DFT results

## AgAlSeS in I212121, holes
r²SCAN+SOC results
peak thermoelectric power factor per relaxation time at room temperature: 23 ×10¹⁰ W/(m K² s)
peak thermoelectric power factor per relaxation time at 600 K: 32 ×10¹⁰ W/(m K² s)
peak thermoelectric power factor per relaxation time at 900 K: 34 ×10¹⁰ W/(m K² s)

## AuBr in P42/ncm, electrons
r²SCAN+SOC results
S at carrier concentration 1e+18 cm⁻³ and T = 900 K: -704 μV K⁻¹
S at carrier concentration 1e+19 cm⁻³ and T = 900 K: -507 μV K⁻¹
S at carrier concentration 1e+20 cm⁻³ and T = 900 K: -319 μV K⁻¹
S at carrier concentration 1e+21 cm⁻³ and T = 900 K: -161 μV K⁻¹

## AuYO<sub>3</sub> in Pbcm, p-type carriers
HSE06+SOC results
S at carrier concentration 1e+18 cm⁻³ and T = 900 K: 811 μV K⁻¹
S at carrier concentration 1e+19 cm⁻³ and T = 900 K: 612 μV K⁻¹
S at carrier concentration 1e+20 cm⁻³ and T = 900 K: 414 μV K⁻¹
S at carrier concentration 1e+21 cm⁻³ and T = 900 K: 217 μV K⁻¹

## WY<sub>6</sub>O<sub>12</sub> in R-3
r2SCAN results
mean linear expansion coefficient α at 1000 K: 9.7 ppm/K
mean linear expansion coefficient α at 1300 K: 9.8 ppm/K